Computed values

We ran WC on CuScSeTe in R3m, No. 160 (remark: doubtful: it includes the strain energy of another functional's geometry) and found that its heat of formation is -0.70 eV/atom. We ran DFT (PBEsol) on Li2CdSiS2Se2 in Fmm2 (remark: doubtful) and found that its directional harmonic mean hole mass ⟨1/mh*⟩⁻¹ is 0.957 mₑ. When Bi5GeS4 in I4/m is calculated with revTPSS, the heat of formation is -0.12 eV/atom. We ran r2SCAN+D3(BJ) on C7H10O5 in P21, No. 4 (at 3 gigapascals) and found that its first-shell O bond distance (max.) is 1.472 Å and its ΔV/V0 is -12.98 %. When Li2InNiF8 in Cmmm (at 9 GPa) is calculated with DFT (PBEsol), the mean atomic volume is 10.0 Å3/atom. We ran PET-OMat-S (machine-learned potential) on Nb3Ru4Pt in I4/mmm (remark: without LO-TO splitting) and found that its highest phonon wavenumber at q = 0 (without LO–TO splitting) is 238 cm⁻¹. We ran optPBE-vdW on Ni5CuP in P4/mmm, No. 123 (at the lattice parameters of Pt5CuP) and found that its DOS within ~0.2 eV of EF is 1.634 states/eV per atom, its spin polarization ratio near the Fermi energy is -28.61 % and its largest atomic spin magnetic moment is 0.248 μ_B. We ran optPBE-vdW on LaCoAuGa2 in P4/nmm, No. 129 and found that its heat of formation is -0.53 eV/atom. We ran DFT (PBEsol) on α-titanium ((11-20) biaxial strain, ε = +0.5%) and found that its DOS within ~0.2 eV of EF is 1.145 states/eV per atom, its mean Fermi velocity ⟨vF⟩ is 2.534 10⁵ m/s, its ΔE vs. the undeformed cell is 0.295 meV/atom and its half-trace of the in-plane stress tensor (compression negative) is 0.935 GPa. We ran r2SCAN meta-GGA on MgTiRh4Zn2 in P4/mmm, No. 123 (P4/mmm atomic arrangement with 33% mixed pairs) and found that its DOS within ~0.4 eV of EF is 0.343 states/eV per atom and its relative energy taking the P4/mmm atomic ordering with 100% unlike-species pairs as zero is 9.706 meV/atom. We ran r2SCAN meta-GGA on Cd3ZnS3Te in P3m1 (+2% uniaxial strain along [11-20], other dimensions held) and found that its mean nearest-neighbour distance is 2.517 Å, its min. Te–1NN distance is 2.760 Å and its first-shell Te bond distance (max.) is 2.833 Å. We ran optPBE-vdW on Ti2WMoCo8 in P3m1, No. 156 (shear strain of +1.8% between the [0001] and [1-100] directions) and found that its theoretical band gap is 0.00 eV.